v2-sregTM run on As4BGa2In in R3m, -2.4% biaxial strain in the (0001) plane finished: average DOS within approximately ±0.2 eV of the Fermi level = 0.029 states/eV per atom
LDA (VWN) run on epsilon-FeSi-type nickel monosilicide finished: average DOS within approximately ±0.2 eV of the Fermi level = 0.331 states/eV per atom
GGA-PBEsol run on NaLiNi2O4 in P-1 finished: E_form = -1.23 eV per atom
r2SCAN+D3(BJ) run on ordered Ba0.5Sr0.5BiBS4 in Cm (remark: doubtful: it includes the strain energy of another functional's geometry) finished: E_form = -1.16 eV per atom
r2SCAN+rVV10 run on AgZn2InSe4 in I-42m finished: electron effective mass m* = 0.10 m0
PET-OMat-S (machine-learned potential) run on ordered Cd0.4Hg0.4Zn0.2Te in Imm2 (remark: without LO-TO splitting) finished: highest Γ-point phonon frequency = 165 cm^-1
HSE run on ordered NiGa0.5Al0.5 in P4/mmm (remark: doubtful: it includes the strain energy of another functional's geometry) finished: ΔE relative to Fm-3m = 0.87 meV atom⁻¹
r2SCAN+rVV10 run on MnTa2 in I4/mcm finished: net spin moment = 0.45 μB per atom
r²SCAN run on phase III potassium nitrate, +1% biaxial strain in the (10-10) plane finished: directionally averaged hole effective mass (harmonic mean) = 3.522 m0, elastic strain energy = -0.044 meV atom⁻¹, average in-plane stress (tensile positive) = 0.284 GPa
LDA run on GePb5Sn2 in Cmm2 finished: V/N = 34.1 Å^3/atom
HSE run on Al3Hf8Pb in P422 finished: E_form = -0.28 eV per atom
BEEF-vdW run on Co5Ni in P2/m finished: average DOS within approximately ±0.2 eV of the Fermi level = 1.123 states/eV per atom, spin polarisation of the electronic states near the Fermi level = -75.22 %, max. atomic spin moment m_s = 1.686 μB